Computed values

Task: estimate the rSCAN result for wurtzite CdS [P63mc] (+2.4% biaxial strain in the (11-20) plane, other dimensions held).
Answer: calculated band gap 1.31 eV
In the lab, unstrained CdS (P63mc) shows a band gap of 2.4 eV (295 K).

Q: What does PBE+D3(BJ) give for BrCl2K3 [P-3m1] (biaxially strained by +2% in the (0001) plane)?
A: The hole mass (harmonic mean over directions) is 1.323 m_e, the energy relative to the unstrained cell is 1.697 meV/atom and the mean in-plane stress, positive in tension is 0.536 GPa.

Q: What does HSE06@PBE give for ordered Hf0.5Zr0.5S2 [P21/c]?
A: The calculated smallest direct gap is 1.355 eV.

Q: What does PBEsol give for LuO7ScSi2 [C2/m] (C2 atomic arrangement with 67% mixed pairs)?
A: The formation energy is -3.29 eV/atom.